the gas-phase dissociative ionization e⁻ + Rh(thd)(CO)2 → Rh(thd)(CO) + CO⁺ + 2 e⁻, thd: 2,2,6,6-tetramethyl-3,5-heptanedionato | ωB97M-V//ωB97X-D3(BJ) (remark: not checked against measurements) | thermochemical threshold Eth(0 K): 16.25 eV
gas-phase dissociative electron attachment e⁻ + NtBu → tBu⁻ + N, parent molecule: tert-butylnitrene | CCSD(T)//ωB97X-D3(BJ) (remark: not checked against measurements) | thermochemical threshold Eth(0 K): 3.00 eV